* Ba2AlSe4 [P21/m]: r2SCAN+rVV10 plasma frequency 3.01 eV, √⟨v_F²⟩ 11.9 ×10⁵ m/s, λ × ρ_0 64.1 ×10⁻¹⁶ Ω m², ω_p,min 0.09 eV, largest principal value of ω_p 5.22 eV, resistivity × MFP along the best axis 21.4 ×10⁻¹⁶ Ω m²
* Ca3Cu2Zn7 [R-3m]: r²SCAN (remark: metallic, and in good metals electrons carry most of the heat) Pugh's ratio B/G 2.06, longitudinal speed of sound 4.45 km/s, shear wave velocity 2.42 km/s, average sound velocity 2.69 km/s, Debye temperature θ_D 307 K, κ_L,min 0.76 W m-1 K-1
* BaMg4Ag2 [P4_2/mnm]: r²SCAN absorption cross section per unit volume of a small sphere in water from 400 to 700 nm 18 μm²/μm³, absorption cross section per unit volume of a small sphere in water from 700 to 1350 nm 4.2 μm²/μm³
* Zr5Ga4 [P63/mcm]: r²SCAN calculated band-gap energy 0.00 eV
* Ag2InTe3 [Cc]: r2SCAN+rVV10 (remark: metallic, and in good metals electrons carry most of the heat) Pugh's ratio B/G 5.68, longitudinal speed of sound 3.06 km/s, shear wave velocity 1.16 km/s, average sound velocity 1.31 km/s, Debye temperature θ_D 123 K, κ_L,min 0.29 W m-1 K-1
* Hf2Ru5InB2 [P4/mbm]: r²SCAN In 5p electron count per atom (filled states) 2.2, band center ε_5p − E_F of occupied In states -3.19 eV, B 2p electron count per atom (filled states) 2.4, band center ε_2p − E_F of occupied B states -4.02 eV
* MgAg2Zn3 [C2/m]: r²SCAN energy width ΔE of the hyperbolic window 0.00 eV, average interband contribution to Im(ε) in the 800–2500 nm range 37
* C6H14Cl2MnN2O4 [P2_1]: r2SCAN+rVV10 bulk elastic modulus 17 GPa
* La2TiVO6 [P2_1/c]: r2SCAN+U elastic stiffness C11 281 GPa, elastic stiffness C12 132 GPa, elastic stiffness C13 115 GPa, elastic stiffness C22 228 GPa, elastic stiffness C23 96.2 GPa, elastic stiffness C33 300 GPa
* NaMgMoF6 [P-31c]: r2SCAN+U opposite-spin valence band edge below the VBM 2.89 eV, width of the fully spin-polarized energy window above the CBM 0.00 eV
* C10H7N3O5Zn [Cc]: r2SCAN+rVV10 linear pressure coefficient of E_g -87.6 meV/GPa, calculated band-gap deformation potential dE_g/d ln V 1.73 eV, calculated hydrostatic deformation potential of the lowest direct gap (dE/d ln V) 1.27 eV, bulk modulus 19.7 GPa
* Sc5Mg4Ga [P4/mmm]: r²SCAN 3d-projected local density of states at the Fermi level per eV per scandium atom 1.21, 4s-projected local density of states at the Fermi level per eV per gallium atom 0.017, 4p-projected local density of states at the Fermi level per eV per gallium atom 0.25